First-principles data

tricarbonyl(2,3-dimethylbutadiene)ruthenium adsorbed on bare Ru(0001), coverage 0.99 per nm², intact
functional: rev-vdW-DF2
remark: at best metastable, as a reacted form is lower in r2SCAN+rVV10
shortest Ru–Ru adsorbate–surface bond: 2.77 Å